DFT results

Crystal, Space group, Method, Heat of formation [eV per atom]
triclinic Co3Ni2PdPt6, "P-1, no. 2", r2SCAN, -0.09